Calculated properties

Rb4Cd2PbSn (Amm2)
functional: r²SCAN+SOC
VB spin splitting: 4 meV
linear spin-splitting coefficient for holes: 0.20 eV Å
spin-orbit-induced spin splitting in the conduction band: 11 meV
coefficient α of the linear-in-k spin splitting in the conduction band: 0.24 eV Å

Ca₃IrSn₃ (C2/m)
functional: r2SCAN
DOS at the Fermi level: 0.47 per eV per atom

La2Fe2C2N (C2/m)
functional: r2SCAN
average Bader volume of La: 19.6 Å^3
average Bader volume of Fe: 10.2 Å^3
average Bader volume of C: 14.3 Å^3
average Bader volume of N: 11.6 Å^3

Bi₂Hf₃MnZr₃ (P6̄2m)
functional: r2SCAN
volume per atom: 22 Å3/atom

Cu₉Pd₂Rh (P4/mmm)
functional: r2SCAN
DOS at the Fermi level: 0.51 per eV per atom

CuSb₂Sc₆ (P6̄2m)
functional: r2SCAN
average Bader charge of Sc: 1.26 e
average Bader charge of Cu: -3.00 e
average Bader charge of Sb: -2.28 e

F₁₂K₆Ti (R3̄)
functional: HSE06
calculated Eg (one spin channel): 6.73 eV

C₆H₆Br₂Cl₂CuN₄ (P2₁/c)
functional: r²SCAN+rVV10
average Bader charge of Cu: 1.10 e
average Bader charge of C: 0.31 e
average Bader charge of N: -0.81 e
average Bader charge of H: 0.28 e
average Bader charge of Br: -0.04 e
average Bader charge of Cl: -0.65 e